First-principles data

compound, symmetry, system, functional, remark, result
IGZO, "P2/m, no. 10", "Hᵢ–Va_Zn pair, long-range-ordered alloy", hybrid DFT (HSE06), the host may rearrange around v_Zn–H_i(+1), total magnetization for charge state q = +1 0 μB
natrotantite (Na₂Ta₄O₁₁), -, -, r2SCAN with HSE06 band edges, -, p-type Fermi-level pinning energy relative to the valence band maximum 1.71 eV; n-type doping limit below the CBM 0.43 eV
PbₓNi₁₋ₓS (x = 0.938), "Fm3̄m, no. 225", substitutionally disordered alloy, r2SCAN+rVV10, -, atomic volume 25.8 Å³ per atom
(101̄0)-oriented AgZnScF₆ surface, "P3̄1c, no. 163", "top layer half a layer of Ag₂F₄, then ZnSc", DFT (r2SCAN), -, surface energy σ 0.61 J m⁻²
Mo2SeS3, P3m1, "F on S's site, site 1a at 0 0 0.37, in the growth that favours it most", r2SCAN+rVV10 with HSE06 band edges, further charges may be stable, formation energy with the Fermi level at midgap 1.23 eV
Hg2GeSiAs4, I-4, "Ge on Hg's site, site 2a at 0 0 0, in the growth that favours it most", r2SCAN+rVV10 with HSE06 band edges, further charges may be stable, energy of formation for net charge +2 with the electron chemical potential at the VBM 0.31 eV; energy of formation for net charge +1 with the electron chemical potential at the VBM 0.39 eV; energy of formation for net charge 0 with the electron chemical potential at the VBM 0.49 eV
BiInS₃, "Pnma, no. 62", In_Bi center, r2SCAN+rVV10 with HSE06 band edges, further charges may be stable, "zero-phonon line for electron capture in charge state +2 1.98 eV; lattice reorganization energy λ (e⁻ capture, initial q = +2) 2.11 eV; average vibrational quantum for electron capture by a centre of charge +2 13 meV; lower bound to the Huang-Rhys S factor for electron capture at a centre in charge state +2 158.4; classical barrier for electron capture by multiphonon emission at a center of charge +2 0.00 eV"
TlCdBr₂F, "P2₁/m, no. 11", -, hybrid DFT (HSE06), -, calculated E_g (monolayer) 4.40 eV
C₂H₄K₂N₂O₅, "P2₁/c, no. 14", "Va_H center, Wyckoff 4e, x = 0.41, y = 0.15, z = 1.01, equilibrated with the competing phases the compound would decompose into", r2SCAN+rVV10 with HSE06 band edges, -, formation energy with the Fermi level at midgap 1.66 eV
(100)-oriented BaAl₂Si₂ surface, "Pnma, no. 62", "top layer half a layer of Ba, then Si", DFT (r2SCAN), -, work function Φ 2.31 eV
yttrium scandate, "P6₃cm, no. 185", "Oᵢ center, growth conditions most conducive to defect formation", r2SCAN with HSE06 band edges, -, energy of formation for net charge +1 with the electron chemical potential at the VBM 1.44 eV; energy of formation for net charge 0 with the electron chemical potential at the VBM 2.23 eV; energy of formation for net charge -1 with the electron chemical potential at the VBM 4.41 eV; energy of formation for net charge -2 with the electron chemical potential at the VBM 6.09 eV
Ag₂GaBO₄, "I4̄, no. 82", "Va_Ag center, direct coordinates 0 0.5 0.25, Wyckoff symbol 2c", DD-RSH-CAM, -, acceptor ionization energy (0/-) 1.13 eV; E_c − ε(0/-) 2.08 eV